Formula  Case  Functional  Remark  Result
ferroelectric Pca2_1 HfO2(111) film sandwiched between Ru(0001) electrodes under short-circuit conditions  6 cation planes thick, hcp Ru strained to fit the film, abrupt single-domain model, polarization counted from cubic fluorite, with 1/2 N added for each outermost cation at its top interface, at the top electrode  TASK on r2SCAN+rVV10 geometries  the same calculation in r2SCAN+rVV10 missed its lab check; includes any change in the interface's bonding  ΔΦB for electrons (P away from electrode − P toward electrode) -0.01 eV
a shorted capacitor of polar (Pca21) ZrO2 (001) between Si-ended CoSi2(001) electrodes  8 cation planes thick, fluorite-type CoSi2 strained to fit the film, abrupt single-domain model, polarization counted from cubic fluorite  r2SCAN+rVV10  this method missed its lab check; includes any change in the interface's bonding  ΔΦB for electrons (P away from electrode − P toward electrode) -0.06 eV; effective electrode screening length (λ_eff) -0.005 Å
ferroelectric orthorhombic (Pca2_1) Hf0.5Zr0.5O2(111) sandwiched between short-circuited Pt(111) electrodes  film thickness 10 cation planes, chemically ordered alloy, face-centered cubic platinum strained in-plane to match the film, atomically sharp interfaces, single-domain state, P measured from cubic fluorite  PBEsol on r2SCAN+rVV10 geometries  the same calculation in r2SCAN+rVV10 missed its lab check; an electrode reconstructed; includes any change in the interface's bonding  ΔΦB for electrons (P away from electrode − P toward electrode) 0.02 eV
ferroelectric orthorhombic (Pca2_1) ZrO2(001) sandwiched between RuAl(110) electrodes under short-circuit conditions  thickness 8 cation planes, CsCl-structured RuAl strained in plane to the ferroelectric, atomically sharp interfaces, monodomain, polarization with respect to the cubic fluorite phase  LDA on r2SCAN+rVV10 geometries  the same calculation in r2SCAN+rVV10 missed its lab check; includes any change in the interface's bonding  ΔΦB for electrons (P away from electrode − P toward electrode) -0.39 eV
ferroelectric orthorhombic (Pca2_1) Hf0.5Zr0.5O2(001) sandwiched between RuAl(110) electrodes under short-circuit conditions  8 cation planes thick, ordered alloy, CsCl-type RuAl strained to fit the film, abrupt single-domain model, polarization counted from cubic fluorite, with 1/2 O removed for each outermost cation at its top interface, at the bottom electrode  r2SCAN+rVV10  this method missed its lab check; includes any change in the interface's bonding  ΔΦB for electrons (P away from electrode − P toward electrode) -0.11 eV; effective electrode screening length (λ_eff) -0.009 Å
TiN/AlN/TiN stack in short circuit ((0001)-oriented wurtzite film, Ti-terminated (111) electrodes)  8 cation planes thick, rock-salt TiN strained to fit the film, abrupt single-domain model, with 1/3 N removed for each outermost cation at its top interface, at the bottom electrode  RPBE on r2SCAN+rVV10 geometries  the same calculation in r2SCAN+rVV10 missed its lab check; sensitive to spin; includes any change in the interface's bonding  ΔΦB for electrons (P away from electrode − P toward electrode) -0.31 eV
ferroelectric Pca2_1 Hf0.5Zr0.5O2(001) film sandwiched between Mo(110) electrodes under short-circuit conditions  8 cation planes thick, ordered alloy, bcc Mo strained to fit the film, abrupt single-domain model, polarization counted from cubic fluorite, with Pt in place of the metal of the electrode's first plane at its top interface, at the bottom electrode  r2SCAN+rVV10  this method missed its lab check; an electrode reconstructed; includes any change in the interface's bonding  ΔΦB for electrons (P away from electrode − P toward electrode) 0.35 eV; effective electrode screening length (λ_eff) 0.027 Å
capacitor stack at 0 V (film: wurtzite AlN (0001), both electrodes: Ru (0001))  8 cation planes thick, hcp Ru strained to fit the film, abrupt single-domain model, with 1/3 N added for each outermost cation at its top interface, at the top electrode  PBEsol on r2SCAN+rVV10 geometries  the same calculation in r2SCAN+rVV10 missed its lab check; includes any change in the interface's bonding  ΔΦB for electrons (P away from electrode − P toward electrode) -0.48 eV
polar Pca2_1 HfO2(001) slab between the Ti faces of two TiN(111) electrodes shorted together  8 cation planes thick, rock-salt TiN strained to fit the film, abrupt single-domain model, polarization counted from cubic fluorite, with 1 O removed for each outermost cation at its top interface, at the bottom electrode  spin-polarized r2SCAN+rVV10 on geometries relaxed without spin  the same calculation in r2SCAN+rVV10 missed its lab check; electrons in the film probably pin an interface's barrier; includes any change in the interface's bonding  ΔΦB for electrons (P away from electrode − P toward electrode) -0.32 eV
a shorted capacitor of polar (Pca21) Hf0.5Zr0.5O2 (001) between Ta-ended TaN(111) electrodes  8 cation planes thick, ordered alloy, rock-salt TaN strained to fit the film, abrupt single-domain model, polarization counted from cubic fluorite, with 1/2 O added for each outermost cation at its top interface, at the top electrode  RPBE on r2SCAN+rVV10 geometries  the same calculation in r2SCAN+rVV10 missed its lab check; an electrode reconstructed; includes any change in the interface's bonding  ΔΦB for electrons (P away from electrode − P toward electrode) -0.40 eV
ferroelectric Pca2_1 HfO2(001) film sandwiched between W(110) electrodes under short-circuit conditions  8 cation planes thick, bcc W strained to fit the film, abrupt single-domain model, polarization counted from cubic fluorite, with 1/2 H added for each outermost cation at its top interface, at the bottom electrode  TASK on r2SCAN+rVV10 geometries  the same calculation in r2SCAN+rVV10 missed its lab check; includes any change in the interface's bonding  ΔΦB for electrons (P away from electrode − P toward electrode) -0.51 eV
shorted capacitor of polar (Pca21) Hf0.5Zr0.5O2 (001) on Ti-ended TiN(111) and under Ta-ended TaN(111)  8 cation planes thick, ordered alloy, rock-salt TiN and rock-salt TaN strained to fit the film, abrupt single-domain model, polarization counted from cubic fluorite, at the top electrode  LDA on r2SCAN+rVV10 geometries  the same calculation in r2SCAN+rVV10 missed its lab check; an electrode reconstructed; includes any change in the interface's bonding  ΔΦB for electrons (P away from electrode − P toward electrode) -0.73 eV
wurtzite-phase Al0.86B0.14N (0001) layer between two grounded Mo-terminated MoN (0001) contacts  film of 8 cation planes, ordered alloy, rarer cation arranged in zigzag chains, MoN in the NiAs structure strained in-plane to the film, one polarization domain  RPBE on r2SCAN+rVV10 geometries  the same calculation in r2SCAN+rVV10 missed its lab check; the electrode is strained by up to 6.4%; an interface reacted; includes any change in the interface's bonding  ΔΦB for electrons (P away from electrode − P toward electrode) -0.19 eV
short-circuited thin-film capacitor of (001)-oriented P4mm PbZr0.5Ti0.5O3 contacted by the SrO planes of two SrVO3(001) electrodes  17 cation monolayers, terminated by (Zr,Ti)O2 planes, ordered alloy, strained cubic perovskite SrVO3 fitted to the film, sharp single-domain model  LDA on r2SCAN+rVV10 geometries  the same calculation in r2SCAN+rVV10 missed its lab check; sensitive to spin; carriers spilled into the film in r2SCAN+rVV10, so barriers and fields reflect a pinned band edge, not the interface; includes any change in the interface's bonding  ΔΦB for electrons (P away from electrode − P toward electrode) 1.65 eV
Ta(111)/w-Al0.86B0.14N(0001)/Ta(111) capacitor in short circuit  8 layers of cations, ordered alloy, minority-cation zigzag chains, bcc Ta electrode at the film's in-plane lattice constant, monodomain  r2SCAN+rVV10  this method missed its lab check; an electrode reconstructed; an interface reacted; includes any change in the interface's bonding  ΔΦB for electrons (P away from electrode − P toward electrode) 0.37 eV; effective electrode screening length (λ_eff) 0.012 Å
Mo(110)/w-Al0.67Sc0.33N(0001)/Mo(110) capacitor in short circuit  8 cation planes thick, ordered alloy with zigzag chains of the rarer cation, bcc Mo strained to fit the film, abrupt single-domain model, with Hf in place of all the outermost cations at its top interface, at the top electrode  r2SCAN+rVV10  this method missed its lab check; includes any change in the interface's bonding  ΔΦB for electrons (P away from electrode − P toward electrode) -0.10 eV; effective electrode screening length (λ_eff) -0.004 Å